Calculated properties

PBEsol run on NaLiTeF6 (P312) finished: hole mass (harmonic mean over directions) = 1.985 m_e, highest zone-centre vibration of the computed cell = 496.5 cm⁻¹
r²SCAN run on AuSn4Sb (C2/c), (010) surface, 8.7 Å film (remark: doubtful) finished: density of states within about 0.2 eV of the Fermi level = 0.512 states/eV per atom
r²SCAN run on La2O2Pd(100) surface (I4/mmm), 9.9 Å thick film finished: mean distance to the nearest neighbour = 2.422 Å, distance between the film's outermost nuclei = 8.156 Å, shortest distance between two atoms = 2.240 Å
PBEsol run on Fe2CoGa (P4/mmm), Ru substituting for Co, 1 in 8 finished: lattice constant a = 3.540 Å, lattice constant c = 3.717 Å, mean distance from the doped site to its 12 nearest neighbours = 2.586 Å, change in volume per atom = 1.248 %
MACE-MPA-0 (machine-learned potential) run on CdHgSeTe (P3m1), P substituting for Se (site 1 of 3), 1 in 9 finished: substitution energy = 1.07 eV
HSE12s run on Co8Fe3Ni2Ru3 (Fmm2) finished: net moment = 2.01 μB/atom
r²SCAN run on CaLaSi2, slab cut parallel to the (001) plane, about 13 Å thick, orientation given in the ordered crystal's axes, with tin in place of the outermost silicon finished: work function = 3.92 eV
r²SCAN run on Pb8S3Se3Te2 (Pm), neutral Se vacancy (site 1 of 3), 32-atom cell finished: net spin moment of the cell = 0.000 μB, largest spin moment on one atom = 0.000 μB